DFT results

At the DFT-HSE06 level, tetragonal RhTaZr$_2$ in #123 shows a DOS near E$_F$ (about ±0.4 eV) of 0.664 states/eV per atom.
At the DFT-PBEsol level, a neutral scandium vacancy (V$_{\mathrm{Sc}}$) (next to 12 Fe, 1 Sc and 3 Ti) in rhombohedral Fe$_8$TiSc$_3$ in #160 (36-site supercell) (remark: doubtful) shows a DOS near E$_F$ (about ±0.4 eV) of 0.888 states/eV per atom, a degree of spin polarisation around E$_F$ of -1.12 %, a M$_{tot}$ per cell of 29.98 Bohr magnetons and a maximum local spin moment of 1.712 Bohr magnetons.
According to r2SCAN+SOC, epsilon-InAu$_3$ has a DOS near E$_F$ (about ±0.2 eV) of 0.299 states/eV per atom.
At the DFT-r2SCAN level, the (10$\bar{1}$0) facet of delta-Al$_3$Pd$_2$ (18.2 Å thick) shows an E$_{vac}$ − E$_F$ of 4.55 eV.